| compound | case | theory | remark | ¹⁷O quadrupole coupling constant (C_Q) [MHz] |
|---|---|---|---|---|
| amorphous InGaZnO4 | O atom (bonded to 1 In, 1 Ga and 2 Zn; 2.89 Å from the defect) at interstitial H (charge +1; as a hydroxyl; nearest metals In at 2.5 Å, Ga at 2.6 Å, Ga at 2.7 Å, Zn at 2.7 Å and In at 3.0 Å) | HSE06 on r2SCAN geometries | such values missed their lab check; a learned potential made the glass | 2.06 |